DFT results

Within r2SCAN on HSE06 geometries, Y on Al's site next to a vacancy of O in alpha-Al2O3 in R-3c (charge +1, spin 1/2, about C1 symmetry, nucleus: Al with 5 O at 1.82 to 1.95 Å, with the most spin) is found to have a ²⁷Al C_Q of 3.22 MHz and a net unpaired spin inside the atomic Voronoi polyhedron of 0.242 electrons.
A vacancy on the nitrogen sublattice next to a substitutional silicon impurity at the aluminum site in w-AlN (charge +1, spin 1/2, about Cs symmetry, nucleus: Al with 3 N at 1.87 to 1.89 Å, 3.2 Å from the atom with the most spin) was studied in DD-PBE0 on HSE06 geometries, where its ²⁷Al C_Q equals 14.3 MHz and its net unpaired spin inside the atomic Voronoi polyhedron equals 0.094 electrons.